Simulation summary

compound & symmetry & system & observed & theory & remark & result \\
\hline
tetragonal HfNbO4 (hafnium niobium oxide) & P-42_1m & - & - & r2SCAN & - & a-axis lattice constant 4.822 angstrom; unit-cell parameter c 6.315 angstrom \\
HfZrV$_4$ & F$\bar{4}$3m & titanium incorporated on the hafnium sublattice, 1/4 substitution & - & r2SCAN & - & a-axis lattice constant 7.288 angstrom; average distance from the dopant site to its 16 nearest neighbors 3.007 angstrom; relative change in volume per atom -0.911 % \\
MnCr$_2$TeO$_8$ & Cmmm & - & - & r2SCAN & not the ground state & a-axis lattice constant 6.299 angstrom; b lattice parameter 6.452 angstrom; unit-cell parameter c 5.993 angstrom \\
Zr$_5$Sb$_3$As & P6$_3$/mcm & phosphorus incorporated on the antimony sublattice, 1/12 substitution & - & r2SCAN & - & a-axis lattice constant 8.594 angstrom; unit-cell parameter c 5.916 angstrom; average distance from the dopant site to its 13 nearest neighbors 3.139 angstrom; relative change in volume per atom -1.305 % \\
3R-YCuO$_2$ & - & hydrogen incorporated on the oxygen sublattice, 1/14 substitution & - & r2SCAN & - & a-axis lattice constant 3.570 angstrom; unit-cell parameter c 16.62 angstrom; mean separation between the doped site and its nearest neighbour (NN) 1.503 angstrom; relative change in volume per atom -0.165 % \\
TaPd$_6$Te & P4/mmm & - & - & r2SCAN & - & a-axis lattice constant 3.969 angstrom; unit-cell parameter c 8.204 angstrom \\
U$_2$Ir$_2$Sn & P4/mbm & indium incorporated on the tin sublattice, doped with 16.7% indium & - & PBEsol & - & a-axis lattice constant 7.582 angstrom; unit-cell parameter c 3.485 angstrom; average distance from the dopant site to its 14 nearest neighbors 3.231 angstrom; relative change in volume per atom -0.062 % \\
cubic cesium potassium antimonide & - & arsenic incorporated on the antimony sublattice, 1/8 substitution & - & r2SCAN & - & a-axis lattice constant 8.602 angstrom; average distance from the dopant site to its 8 nearest neighbors 3.630 angstrom; relative change in volume per atom -1.484 % \\
CuAl$_5$ & P4/mmm & gallium incorporated on the aluminum sublattice (site 1 of 3), 1/20 substitution & - & r2SCAN & - & a-axis lattice constant 2.790 angstrom; unit-cell parameter c 11.64 angstrom; average distance from the dopant site to its 12 nearest neighbors 2.841 angstrom; relative change in volume per atom 0.110 % \\
Zr$_2$CN & P3m1 & - & - & r2SCAN & - & a-axis lattice constant 3.294 angstrom; unit-cell parameter c 16.10 angstrom \\
Ru$_3$Co$_3$Ni$_2$Al$_4$ & P2/m & palladium incorporated on the cobalt sublattice (8-fold site), doped with 16.7% palladium & - & PBEsol & - & a-axis lattice constant 6.406 angstrom; b lattice parameter 2.919 angstrom; unit-cell parameter c 8.143 angstrom; average distance from the dopant site to its 8 nearest neighbors 2.521 angstrom; relative change in volume per atom 1.710 % \\
Ir3Co & - & (100) film, about 8 Å thick & - & PBEsol & - & a-axis lattice constant 3.745 angstrom; b lattice parameter 7.513 angstrom; mean NN distance 2.562 angstrom; thickness d from the bottommost to the topmost atom 5.505 angstrom \\
chalcopyrite copper indium telluride & - & calcium incorporated on the indium sublattice, 1/8 substitution & - & r2SCAN & doubtful: the k-mesh, or the interpolation on it, may be too coarse & a-axis lattice constant 6.276 angstrom; unit-cell parameter c 12.49 angstrom \\
LiNbO3-type MgTiO3 & R3c & Pd substituting for Ti, 1 in 8 & - & HSE06 & - & a-axis lattice constant 5.065 angstrom; unit-cell parameter c 13.67 angstrom; average distance from the dopant site to its 3 nearest neighbors 1.984 angstrom; relative change in volume per atom 0.001 % \\
CrOF3 & P41 & - & a = 5.174, c = 8.921 Å & HSE06 & - & a-axis lattice constant 5.400 angstrom; unit-cell parameter c 9.109 angstrom \\
ScTaS$_4$ & P2/m & - & - & r2SCAN+D3(BJ) & - & a-axis lattice constant 5.755 angstrom; b lattice parameter 3.535 angstrom; unit-cell parameter c 6.211 angstrom \\
GeSi$_5$ & P$\bar{6}$m2 & gallium incorporated on the silicon sublattice (site 2 of 5), 1/40 substitution & - & r2SCAN & - & a-axis lattice constant 3.855 angstrom; unit-cell parameter c 19.19 angstrom; average distance from the dopant site to its 4 nearest neighbors 2.409 angstrom; relative change in volume per atom 0.211 % \\
Mn$_3$AlTe$_6$ & P1 & antimony incorporated on the tellurium sublattice (next to 5 Mn), 1/18 substitution & - & PBEsol & - & a-axis lattice constant 3.938 angstrom; b lattice parameter 6.853 angstrom; unit-cell parameter c 9.614 angstrom; average distance from the dopant site to its 5 nearest neighbors 2.711 angstrom; relative change in volume per atom -0.260 % \\
Pd$_3$CuGa$_2$ & P4/mmm & - & - & r2SCAN & - & a-axis lattice constant 3.142 angstrom; unit-cell parameter c 8.515 angstrom \\
beta-strontium orthosilicate & P2$_1$/c & rhenium incorporated on the strontium sublattice (17-fold site), 1/16 substitution & - & HSE06 & - & a-axis lattice constant 5.682 angstrom; b lattice parameter 7.085 angstrom; unit-cell parameter c 11.11 angstrom; mean separation between the doped site and its nearest neighbour (NN) 2.071 angstrom; relative change in volume per atom 0.849 % \\
pyrite-type SiN$_2$ & - & magnesium incorporated on the silicon sublattice, 1/16 substitution & - & r2SCAN & - & a-axis lattice constant 4.468 angstrom; average distance from the dopant site to its 6 nearest neighbors 2.040 angstrom; relative change in volume per atom 1.920 % \\
Sc$_2$ZnSnN$_4$ & Pm & boron incorporated on the zinc sublattice, 1/4 substitution & - & r2SCAN & - & a-axis lattice constant 5.020 angstrom; b lattice parameter 3.511 angstrom; unit-cell parameter c 6.232 angstrom; average distance from the dopant site to its 4 nearest neighbors 1.796 angstrom; relative change in volume per atom -1.527 % \\
Ti$_2$NbMo$_3$N$_6$ & R3 & zirconium incorporated on the titanium sublattice (site 1 of 2), 1/8 substitution & - & r2SCAN & - & a-axis lattice constant 4.978 angstrom; unit-cell parameter c 16.94 angstrom; average distance from the dopant site to its 6 nearest neighbors 2.228 angstrom; relative change in volume per atom 1.126 % \\
Hf$_{15}$PdN$_{16}$ & Fmm2 & - & - & PBEsol & - & a-axis lattice constant 9.013 angstrom; b lattice parameter 12.77 angstrom; unit-cell parameter c 12.81 angstrom \\